DFT results

We ran DFT (LDA) on Be4SO3 (P-43m) (remark: doubtful: it includes the strain energy of another functional's geometry) and found that its mixing energy relative to BeS and BeO in the F-43m structure is 265.8 meV/atom.